Computed values

According to DFT-r2SCAN, eta2-AlCu (C2/m) (remark: doubtful: it includes the strain energy of another functional's geometry) has a relative energy vs. the P-1 polymorph of -0.97 meV atom⁻¹.
At the SevenNet-l3i5 (machine-learned potential) level, monoclinic Al<sub>2</sub>SiO<sub>5</sub> (C2/c) shows a relative energy vs. the P-1 polymorph of 78.06 meV atom⁻¹.